Calculated properties

When Mn on Hf's site in Hf3SiO8 in I-42m (site 4d at 0 0.5 0.25) is calculated with r2SCAN with HSE06 band edges, the ε(2+/1+) − Ev is 0.54 eV, the Ec − ε(2+/1+) is 5.77 eV, the ε(1+/0) − Ev is 0.85 eV, the donor ionization energy (1+/0) is 5.47 eV, the acceptor ionization energy (0/1-) is 2.34 eV and the Ec − ε(0/1-) is 3.97 eV.
We ran r²SCAN on tetragonal Y₂AgAu₂ in P4/mbm and found that its magnitude of the Au quadrupole coupling constant is 230 MHz and its highest ν_NQR(Au) is 116 MHz.
When triclinic SrPS₄ in P1̄ is calculated with r2SCAN+rVV10 shifted to the HSE06 gap, the direct absorption onset at α = 10 μm⁻¹ is 4.25 eV and the photovoltaic efficiency limit of a 0.5 μm film from direct optical transitions is 1.0 %.
When hexagonal ZnO in P6₃mc is calculated with r²SCAN, the first moment of the normalized zinc partial phonon density of states is 184 cm-1.
We ran r2SCAN+rVV10 on monoclinic Mn(SeO₄)₂ in C2/m (absolute temperature 300 K) and found that its frequency at 50% cumulative lattice thermal conductivity is 83 cm-1.
When 3C-SiC with an a-ScO₁.₀₉N₀.₂₇ overlayer is calculated with r²SCAN (remark: a learned potential made the glass; this method failed its lab check), the ρ (insulator) is 3.675 g/cm³ and the optical permittivity of the dielectric is 4.837.
We ran r²SCAN on orthorhombic HoIrGe₂ in Immm and found that its principal EFG component Vzz at the Ir site is -15.1 ×10²¹ V/m², its η of the EFG at Ir is 0.72, its magnitude of the Ir quadrupole coupling constant is 298 MHz and its highest ν_NQR(Ir) is 162 MHz.
We ran HSE06 + SOC on holes in rhombohedral Lu₃ScO₆ in R3̄ and found that its S at carrier concentration 1e+18 cm⁻³ and T = 900 K is 860 uV/K, its S at carrier concentration 1e+19 cm⁻³ and T = 900 K is 662 uV/K, its S at carrier concentration 1e+20 cm⁻³ and T = 900 K is 464 uV/K and its S at carrier concentration 1e+21 cm⁻³ and T = 900 K is 267 uV/K.
When hexagonal SrAuAs in P6₃/mmc is calculated with r²SCAN, the principal EFG component Vzz at the Au site is 45.4 ×10²¹ V/m² and the η of the EFG at Au is 0.00.
When HgZr4S8 in R-3m is calculated with r2SCAN+rVV10, the principal EFG component Vzz at the Hg site is -4.12 ×10²¹ V/m², the η of the EFG at Hg is 0.00, the magnitude of the Hg quadrupole coupling constant is 38.6 MHz and the highest ν_NQR(Hg) is 19.3 MHz.
We ran r²SCAN on orthorhombic Ba₂AuAl₃ in Fmmm and found that its principal EFG component Vzz at the Au site is 35.0 ×10²¹ V/m², its η of the EFG at Au is 0.05, its magnitude of the Au quadrupole coupling constant is 463 MHz and its highest ν_NQR(Au) is 232 MHz.
We ran r2SCAN + SOC on V6Zn in R-3 and found that its MCA constant is -0.076 MJ/m³ and its MAE is -0.0074 meV per magnetic atom.